DFT results

We ran r²SCAN+rVV10 on a neutral Se-site vacancy (next to 1 Hf and 2 Zr) in ordered Hf0.75Zr0.25SSe (No. 10) (supercell size: 24 atoms) (remark: doubtful: the moment doesn't fit the electron count, so bands are partly filled on this k-mesh) and found that its total spin moment per cell is 1.77 μ_B and its maximum local spin moment is 0.288 μ_B.

When a neutral Rh-on-Ga antisite (next to 4 Fe and 8 Rh) in FeRh4AuGa2 (P4/mmm) (32-atom cell) is calculated with r²SCAN-L (remark: doubtful), the total spin moment per cell is 17.99 μ_B.

When a neutral In-site vacancy (next to 4 P) in ordered In0.8Ga0.2P0.8As0.2 (No. 119) (supercell size: 30 atoms) is calculated with BEEF-vdW (remark: doubtful: the moment doesn't fit the electron count, so bands are partly filled on this k-mesh), the total spin moment per cell is 2.051 μ_B and the maximum local spin moment is 0.276 μ_B.

When Al replacing Pb in PbGeI4 (No. 12) (16.7% Al doping) is calculated with r²SCAN, the total spin moment per cell is 1 μ_B and the maximum local spin moment is 0.447 μ_B.

We ran DFT-LDA on N substituting for O (site 4 of 4) in HfSn3O8 (P2) (1 in 16) and found that its total spin moment per cell is 1 μ_B and its maximum local spin moment is 0.727 μ_B.

When a neutral Mg-site vacancy (site 2 of 3) in Cd3Mg3S2Se4 (No. 8) (supercell size: 36 atoms) is calculated with GGA-PBEsol (remark: doubtful: the moment doesn't fit the electron count, so bands are partly filled on this k-mesh), the total spin moment per cell is 1.307 μ_B and the maximum local spin moment is 0.212 μ_B.

When Rh replacing Ni in L12 FeNi3 (site fraction 1/24) is calculated with MS1 (remark: doubtful), the total spin moment per cell is 43.03 μ_B.

We ran mBEEF on Cr replacing vanadium in VTiO4 (No. 29) (25% Cr doping) and found that its total spin moment per cell is 5 μ_B and its maximum local spin moment is 2.844 μ_B.

We ran MS2 on a neutral Ra-site vacancy in MgRa2F6 (No. 139) (supercell size: 45 atoms) and found that its total spin moment per cell is 2 μ_B and its maximum local spin moment is 0.297 μ_B.

We ran r²SCAN+rVV10 on Sb replacing Ge in orthorhombic copper germanate (25% Sb doping) (remark: not the ground state) and found that its total spin moment per cell is 3.072 μ_B and its maximum local spin moment is 0.607 μ_B.

We ran vdW-DF2 on Mg substituting for W in Ba2WO5 (Pnma) (1 in 4) and found that its total spin moment per cell is 4.007 μ_B and its maximum local spin moment is 0.707 μ_B.

We ran r²SCAN+D3(BJ)-ATM on Sb replacing Zn (next to 2 Br and 2 Cl) in ordered ZnCl1.5Br0.5 (No. 25) (site fraction 1/8) and found that its total spin moment per cell is 1 μ_B and its maximum local spin moment is 0.406 μ_B.

When Bi replacing Hf in Pt2HfS6 (No. 148) (site fraction 1/4) is calculated with rVV10 (remark: doubtful: the moment doesn't fit the electron count, so bands are partly filled on this k-mesh), the total spin moment per cell is 0.750 μ_B and the maximum local spin moment is 0.073 μ_B.

When Ta replacing Cr in CrF5 (chromium pentafluoride) (No. 57) (site fraction 1/4) is calculated with optB88-vdW, the total spin moment per cell is 3 μ_B and the maximum local spin moment is 0.932 μ_B.

When Mn replacing Rh in RhNb (No. 123) (site fraction 1/16) is calculated with GGA-PBEsol (remark: doubtful), the total spin moment per cell is 2.368 μ_B.

We ran r²SCAN on Co replacing Ni in NiMg2O4 (No. 74) (site fraction 1/8) and found that its total spin moment per cell is 3 μ_B and its maximum local spin moment is 2.234 μ_B.

We ran BEEF-vdW on Cl substituting for S (site 5 of 6) in HgZn5S6 (P3m1) (1 in 24) (remark: doubtful: the moment doesn't fit the electron count, so bands are partly filled on this k-mesh) and found that its total spin moment per cell is 0.543 μ_B and its maximum local spin moment is 0.028 μ_B.

We ran SCAN+rVV10 on a neutral Fe-site vacancy (12-fold site) in GaFe7N2 (No. 225) (supercell size: 40 atoms) (remark: doubtful) and found that its total spin moment per cell is 67 μ_B.

We ran GGA-PBEsol on Cd replacing Al in AlY3O6 (No. 36) (site fraction 1/4) and found that its total spin moment per cell is 1 μ_B and its maximum local spin moment is 0.195 μ_B.

When Cr replacing B in chalcopyrite CuBSe2 (site fraction 1/10) is calculated with r²SCAN+rVV10, the total spin moment per cell is 3 μ_B and the maximum local spin moment is 3.149 μ_B.

We ran r²SCAN on neutral antisite B on the N sublattice in Sr4NaB3N6 (No. 229) (supercell size: 28 atoms) and found that its total spin moment per cell is 2 μ_B and its maximum local spin moment is 0.334 μ_B.

We ran r²SCAN on Ag replacing Cu in copper aluminate spinel (site fraction 1/4) and found that its total spin moment per cell is 4 μ_B and its maximum local spin moment is 0.717 μ_B.

When the neutral Al self-interstitial in Al3Pu (No. 221) (supercell size: 32 atoms) is calculated with HSE, the total spin moment per cell is 0.000 μ_B.

When Sb replacing Te in Rb2TeCl6 (rubidium hexachlorotellurate) (No. 87) (site fraction 1/4) is calculated with PBEsol+D3, the total spin moment per cell is 0.996 μ_B and the maximum local spin moment is 0.192 μ_B.

When a neutral O-site vacancy (3-fold site) in VAlSrO5 (No. 15) (supercell size: 32 atoms) is calculated with GAM, the total spin moment per cell is 2 μ_B and the maximum local spin moment is 0.962 μ_B.

We ran r²SCAN+rVV10 on Te replacing S (site 2 of 3) in MnCu2SiS4 (No. 31) (site fraction 1/16) and found that its total spin moment per cell is 20 μ_B and its maximum local spin moment is 4.321 μ_B.

We ran LDA+U on Bi substituting for Te in alpha-TeO2 (P41212) (1 in 8) (remark: doubtful) and found that its total spin moment per cell is 0.001 μ_B and its maximum local spin moment is 0.000 μ_B.

We ran rev-vdW-DF2 on P replacing C in H6CdI2C2N2O2 (No. 2) (site fraction 1/4) and found that its total spin moment per cell is 1 μ_B and its maximum local spin moment is 0.218 μ_B.

When Ni replacing Ir in IrBaNaH6 (No. 216) (site fraction 1/4) is calculated with AM05 (remark: doubtful), the total spin moment per cell is 0.392 μ_B and the maximum local spin moment is 0.121 μ_B.

We ran GGA-PBEsol on Bi replacing Te (site 1 of 3) in CdMg2Te3 (No. 9) (site fraction 1/18) and found that its total spin moment per cell is 1 μ_B and its maximum local spin moment is 0.249 μ_B.

We ran vdW-DF-cx on Hf replacing In (site 2 of 3) in In3ZnAsSe4 (No. 1) (site fraction 1/12) (remark: doubtful: the moment doesn't fit the electron count, so bands are partly filled on this k-mesh) and found that its total spin moment per cell is 0.816 μ_B and its maximum local spin moment is 0.360 μ_B.

When a neutral In vacancy in Sr2InSbO6 (P21/c) (40-atom cell) is calculated with r²SCAN+D3(BJ)-ATM, the total spin moment per cell is 3 μ_B and the maximum local spin moment is 0.492 μ_B.